DD-RSH-CAM predicts that Pd on Al's site in Al7BN8 (Cm) (an ordered alloy, on the 4b site with 4 N neighbours at a mean 1.90 Å) has a highest stable charge of 4 e and a lowest stable charge of -3 e.